Simulation summary

formula	system	functional	remark	average Rh–H bond length between deposited atoms and the substrate [Å]
fcc Rh(111) with an ordered adlayer of one H atom per primitive surface cell	primitive surface cell	r²SCAN	the layer's order was imposed	1.82